Crystal; Case; Method; Remark; Result
the reaction CH2CCHCCH* → CHCCHCCH* + H* on Mo(321); -; r2SCAN+rVV10//rev-vdW-DF2; not checked against measurements; reaction energy (each species adsorbed separately) -0.58 eV
CH3CH(CH3)NC(CH3)NC(CH2)CH2* + O* → CH3CH(CH2)NC(CH3)NC(CH2)CH2* + OH* step on the (111) surface of Cu; -; RPBE//rev-vdW-DF2; not checked against measurements; reaction energy (each species adsorbed separately) 0.30 eV
reaction Rh(hfac)(CO)2* + H* → Rh(CO)2* + Hhfac* on Rh(111); Hhfac: hexafluoroacetylacetone (enol), hfac: hexafluoroacetylacetonate; r2SCAN+rVV10//rev-vdW-DF2; "this method puts whole depositions too far uphill; the slab's lower magnetic state isn't used"; reaction energy (each species adsorbed separately) 0.23 eV
breakdown of Al(CH3)2Cl2 already adsorbed on Al/Rh-terminated RhAl(110) into Al(CH3)Cl2* and CH3*; -; RPBE//rev-vdW-DF2; this method puts whole depositions too far uphill; reaction energy (each species adsorbed separately) -0.24 eV
scission of CH3NH2* into CH2NH2* and H* on the (011) face of IrSi terminated by Si (axes b < a < c); -; rev-vdW-DF2; not checked against measurements; reaction energy (each species adsorbed separately) 0.40 eV
CH4(ads) → CH3(ads) + H(ads) on Ni-terminated δ-Ni2Si(100) (axes b < a < c); -; optB88-vdW//rev-vdW-DF2; not checked against measurements; reaction energy (each species adsorbed separately) 0.35 eV
clean Si(001)-2x1; "reaction BH3(g) → BH2* + H* (dissociative adsorption; BH2 goes to the Ge atom and H to the Si atom) at the two atoms of one dimer (bare Si and bare Ge), surface cell area 2.36 nm²"; rev-vdW-DF2//r2SCAN+rVV10; "not checked against measurements; other bonds change too"; reaction energy (from the separated reactants to the product) -1.72 eV
reaction Hacac* → acac* + H* on Si-terminated MnP-type RhSi(011) (axes b < a < c); Hacac: acetylacetone (enol), acac: acetylacetonate; rev-vdW-DF2; not checked against measurements; reaction energy (each species adsorbed separately) -0.51 eV
a-SiO2 (4.1 OH/nm²); "reaction [C4H7O2]* + Mo(CO)6 → [C4H7O2]Mo(CO)5* + CO at a full inhibitor layer of butanoic acid (bound by nPrCOOH + OH* → C4H7O2* + H2O; 3.4 per nm²), 1.45 nm² surface unit cell"; HSE06-D3(BJ)//r2SCAN+rVV10; "not checked against measurements; one patch of a glass that a learned potential made; the separated products may be too high; the slab has a lower form"; reaction energy (from the separated reactants to the separated products) 0.30 eV
CF4(ads) → CF3(ads) + F(ads) on the Ir(111) surface; -; optB88-vdW//rev-vdW-DF2; not checked against measurements; reaction energy (each species adsorbed separately) -0.19 eV
surface reaction cyclo[C(CC)CCC(CH)CHCH](ads) → cyclo[C(C)CCC(CC)CHCH](ads) + H(ads) on Ru(10-15); -; r2SCAN+rVV10//rev-vdW-DF2; not checked against measurements; reaction energy (each species adsorbed separately) 0.10 eV
dissociation of adsorbed Al(CH3CH(CH2)CH3)3I into adsorbed Al(CH3CH(CH2)CH3)3 and I on Al-terminated Al3Ta(110); -; r2SCAN+rVV10//rev-vdW-DF2; this method puts whole depositions too far uphill; reaction energy (each species adsorbed separately) -0.14 eV
4H-SiC(0001), with one OH on each top Si atom; reaction O-H* + Hf(NMe2)4 → O-Hf(NMe2)3* + HNMe2 (first ligand exchange), 0.98 nm² cell; rev-vdW-DF2//r2SCAN+rVV10; "not checked against measurements; on the hexagonally stacked one of this polytype's two terraces; other bonds change too"; "reaction energy (from the separated reactants to the separated products) -2.12 eV; reaction energy (from the separated reactants to the adsorbed products, before desorption) -1.57 eV"
Mo(NH2)Br4* → Mo(NH2)Br3* + Br* on the Mo/N-terminated β-Mo2N(001) surface; -; optB88-vdW//rev-vdW-DF2; this method puts whole depositions too far uphill; reaction energy (each species adsorbed separately) -0.89 eV
methylated silica glass (SiCOH) with three Si atoms per methyl group (simulation cell Si30C10O55H30); reaction Si-O + HF → Si-F + H-O of one molecule with one Si-O bond, lowest value found among bonds of this type; r2SCAN on r2SCAN+rVV10 geometries; "the same calculation in r2SCAN+rVV10 missed its lab check on reaction energies; the glass is a bond-switching model"; reaction energy (from the free gas and the empty glass, negative if favourable) -0.92 eV
non-crystalline Si3N4 with 4.3 surface NH2 and 4.3 surface NH per square nanometer; "reaction N-H* + Hf(NMe2)4 → N-Hf(NMe2)3* + HNMe2 (Hf(NMe2)4 = tetrakis(dimethylamido)hafnium) at a full inhibitor layer of HCOOH (bound by HCOOH + NH2* → CHO2* + NH3; 4.3 per nm²), less one molecule per cell,, 1.16 nm² surface unit cell"; HSE06-D3(BJ)//r2SCAN+rVV10; "not checked against measurements; its edge-sharing tetrahedra may be unusually reactive; one patch of a glass that a learned potential made; the slab has a lower form"; reaction energy (from the separated reactants to the adsorbed products) -1.08 eV
decomposition of surface-bound CH2CCCCH2 to CH2CC* and CH2C* on Ru/Si-terminated CsCl-type RuSi (110); -; rev-vdW-DF2; not checked against measurements; reaction energy (each species adsorbed separately) -0.22 eV
the reaction CoH(PF3)2* → Co(PF3)2* + H* on Si-terminated CoSi2(111); -; optB88-vdW//rev-vdW-DF2; this method puts whole depositions too far uphill; reaction energy (each species adsorbed separately) -0.35 eV
amorphous silicon oxycarbide with 9% C and no H (modelled as Si42C10O64); reaction Si-C + H2 → Si-H + H-C of one molecule with one Si-C bond, at one 2.05 Å bond picked for a low transition state, with the attacked Si bonded to 2 O and 2 C, and the leaving C to 4 Si at angles of 100°, 101° and 113° to the bond; r2SCAN+rVV10; "this method missed its lab check on reaction energies; the glass is a bond-switching model"; reaction energy (from the free gas and the empty glass, negative if favourable) -0.21 eV
a-InGaZnO4 (6.9 OH/nm²); "reaction MoO2Cl2 → MoO2Cl* + Cl* at a full inhibitor layer of (dimethylamino)trimethylsilane (bound by SiMe3(NMe2) + H* → SiC3H9* + C2H7N; 3.4 per nm²), less one molecule per cell,, 1.16 nm² surface unit cell"; ωB97M-V//r2SCAN+rVV10; "not checked against measurements; one patch of a glass that a learned potential made; the slab has a lower form"; reaction energy (from the separated reactants to the adsorbed products) -1.95 eV
SiH2N(C(CH3)(NCH3))(CH3)* → SiHN(C(CH3)(NCH3))(CH3)* + H* on the Si-terminated NiSi2(111) surface; -; rev-vdW-DF2; not checked against measurements; reaction energy (each species adsorbed separately) -0.04 eV
Si(100) 2×1 with both atoms of every dimer bearing one F; "etch step (*Si)2SiF2 + H(g) → (*Si)SiHF2 + *Si• (H• breaking the Si-Si back bond; once the site has reacted with 1 F2), surface unit cell of 1.18 nm²"; RPBE//r2SCAN+rVV10; not checked against measurements; reaction energy (from the separated reactants to the product) -1.24 eV
CH3CH2CH2CH2* → CH3CH2CH2CH* + H* on the Si-terminated C54-TiSi2(111) surface; -; RPBE//rev-vdW-DF2; not checked against measurements; reaction energy (each species adsorbed separately) 0.66 eV
breakdown of CHOH already adsorbed on Al/Ir-terminated IrAl(110) into CH* and OH*; -; optB88-vdW//rev-vdW-DF2; not checked against measurements; reaction energy (each species adsorbed separately) -0.20 eV
CH3NHCH(ads) → CH3NHC(ads) + H(ads) on the Co(0001) surface; -; RPBE//rev-vdW-DF2; not checked against measurements; reaction energy (each species adsorbed separately) -0.71 eV
reaction SiBr* → Br* + Si* on Si-terminated hexagonal MoSi2(10-11); -; r2SCAN+rVV10//rev-vdW-DF2; "not checked against measurements; the surface itself rearranges"; reaction energy (each species adsorbed separately) -0.39 eV
loss of one Br atom from adsorbed SiBr2Cl2 to the surface, forming SiBrCl2* and Br*, on Si-terminated WSi2(112) in the tetragonal phase; -; r2SCAN+rVV10//rev-vdW-DF2; not checked against measurements; reaction energy (each species adsorbed separately) -1.76 eV
MoO2Cl2(ads) → MoO2Cl(ads) + Cl(ads) on Si-terminated Mo3Si(110); -; rev-vdW-DF2; this method puts whole depositions too far uphill; reaction energy (each species adsorbed separately) -0.13 eV
reaction Ta((CH3)3CN)(N(CH3)2)(NH3)* → Ta((CH3)3CN)(HN(CH3)2)(NH2)* on N-terminated ε-TaN(10-11); -; rev-vdW-DF2; this method puts whole depositions too far uphill; reaction energy (each species adsorbed separately) -0.15 eV
amorphous Al2O3 with 7.2 OH per nm², carrying the product of Mo(cht)(CO)3 → Mo(cht)(CO)2* + CO; reaction Mo(cht)(CO)2* + H2 → MoH(CO)2(cht·H)*, 1.11 nm² surface unit cell; optB88-vdW//r2SCAN+rVV10; "not checked against measurements; one patch of a glass that a learned potential made; the slab has a lower form"; reaction energy (from the separated reactants to the adsorbed products) 0.67 eV
β-ZrF4(100) surface; "ligand transfer F* + BCl3 → Cl* + BFCl2, which hands Cl to a top Zr atom (originally bonded to 6 F; already with 2 Cl in place of as many F), surface unit cell of 1.54 nm²"; r2SCAN+rVV10; "not checked against measurements; other bonds change too"; reaction energy (from the separated reactants to the separated products) -0.31 eV
clean Pt(111); "reaction MoO2Cl2 → MoO2Cl* + Cl* at a full inhibitor layer of butanethiol (bound by BuSH → C4H9S* + ½ H2; 5.4 per nm²), 1.67 nm² surface unit cell"; r2SCAN+rVV10; not checked against measurements; reaction energy (from the separated reactants to the adsorbed products) 0.61 eV